{"compound": "YPdHgTe", "space_group": "Cmcm", "system": "no spin", "method": "r2SCAN", "formation energy [eV per atom]": -0.84}
{"compound": "Ca3WO6", "space_group": "R3", "method": "HSE06", "magnetic moment [μB per atom]": 0.00}
{"compound": "TaW3N6 (20-23)", "space_group": "P63/mcm", "method": "r2SCAN", "surface energy [J/m²]": 2.39}
{"compound": "Ni2Cu4Ag4Al5 (001)", "space_group": "I4/mmm", "system": "slab: large", "method": "r2SCAN", "adsorption energy of O by r2SCAN [eV]": 1.58}
{"compound": "RbZr2N3", "space_group": "I4/mmm", "method": "r2SCAN", "density [g/cm³]": 5.34, "cohesive energy [eV/atom]": 5.91}
{"compound": "CuGeO3", "space_group": "P42/nmc", "system": "(001) surface", "method": "r2SCAN+U+rVV10", "surface energy [J/m²]": 0.32}
{"compound": "Ag5Ga6O12", "space_group": "P21/m", "system": "neutral oxygen vacancy", "method": "r2SCAN", "change of the net moment by a vacancy [μB]": 0.00}
{"compound": "RbMoO3", "space_group": "Pm-3m", "system": "compare: mixture", "method": "PBEsol against the same mixture relaxed again", "energy in PBEsol above the mixture of its competing phases [meV per atom]": 58}
{"compound": "TlAuS2", "space_group": "P42/m", "method": "HSE06+D3", "computed least direct gap [eV]": 2.77, "computed band gap with spin-orbit coupling [eV]": 2.41, "density [g/cm³]": 6.87, "energy above competing phases [meV/atom]": 185}
{"compound": "Bi8In3IrTa3SbO28", "space_group": "P1", "system": "(010) surface", "method": "r2SCAN", "remark": "may be polar", "surface energy [J/m²]": 0.97}
{"compound": "Li2PbTeO6", "space_group": "P312", "method": "r2SCAN+rVV10", "density [g/cm³]": 7.20, "energy above competing phases [meV/atom]": 27, "cohesive energy [eV/atom]": 4.08}
{"compound": "Mg2AuO2Cl", "space_group": "R-3m", "method": "r2SCAN", "shear modulus [GPa]": 35, "Young's modulus [GPa]": 94}
{"compound": "Ti2Ta2AlC3", "space_group": "R-3m", "method": "r2SCAN", "bulk modulus [GPa]": 226}
{"compound": "Li2YGe2", "space_group": "I4/mmm", "method": "r2SCAN", "volume [Å³ per atom]": 18.6}
{"compound": "Ca2AlTaO6", "space_group": "R3", "system": "(10-17) surface", "method": "r2SCAN", "surface energy [J/m²]": 1.13}
{"compound": "LiZn8GaSe2S8", "space_group": "P21", "method": "r2SCAN", "formation energy [eV per atom]": -0.98}
{"compound": "SbP4O12", "space_group": "P-1", "method": "r2SCAN+rVV10", "magnetic moment [μB per atom]": 0.00}
{"compound": "GaAl4As5", "space_group": "Cmc21", "method": "r2SCAN+rVV10", "magnetic moment [μB per atom]": 0.00}
{"compound": "V3AuC2", "space_group": "P-3m1", "method": "r2SCAN", "magnetic moment [μB per atom]": 0.00}
{"compound": "Sn5O6", "space_group": "P21/c", "method": "r2SCAN", "shear modulus [GPa]": 22, "Young's modulus [GPa]": 52}
{"compound": "LaNi2Ru3 (20-21)", "space_group": "P6/mmm", "method": "r2SCAN", "surface energy [J/m²]": 1.99}
{"compound": "SiAs2Te4", "space_group": "P42/m", "method": "r2SCAN+rVV10", "volume [Å³ per atom]": 34.2}
{"compound": "K3Ba70(BO3)24P23", "space_group": "P-3m1", "method": "r2SCAN", "computed band gap [eV]": 1.21}
{"compound": "Zn19S18", "space_group": "P-4m2", "method": "r2SCAN", "volume [Å³ per atom]": 20.0}
{"compound": "HoBeSi", "space_group": "P-6m2", "method": "r2SCAN", "density [g/cm³]": 6.50, "energy above competing phases [meV/atom]": -54, "states at Fermi level [per eV per atom]": 0.37}
{"compound": "AuAlSe2", "space_group": "C2", "method": "r2SCAN", "density [g/cm³]": 6.57, "cohesive energy [eV/atom]": 3.59}
{"compound": "Al2V4O13", "space_group": "C2/m", "method": "HSE06", "computed band gap [eV]": 2.42}
{"compound": "Ag2Cd3Al", "space_group": "P63/mmc", "method": "r2SCAN+rVV10", "formation energy [eV per atom]": -0.01}
{"compound": "La2O2Te", "space_group": "I4/mmm", "method": "r2SCAN", "density [g/cm³]": 6.47, "energy above competing phases [meV/atom]": -219, "cohesive energy [eV/atom]": 6.46}
{"compound": "HgBe7Te8", "space_group": "C2", "system": "interstitial H", "method": "the study of a defect in HSE06 (with r2SCAN's lattice and size correction)", "defect's donor level by HSE06, below the conduction-band bottom [eV]": 1.72, "defect's acceptor level by HSE06, above the valence-band top [eV]": 0.80, "defect's deepest level by HSE06, from the nearer band edge [eV]": 0.80, "formation energy of interstitial H⁺ at the valence-band top, from H2 gas, by HSE06 [eV]": 1.31}
{"compound": "Mo20FeSi42", "space_group": "Immm", "method": "r2SCAN", "formation energy [eV per atom]": -0.44}
{"compound": "Y2HfS5", "space_group": "Pnma", "method": "HSE06", "computed band gap [eV]": 2.05}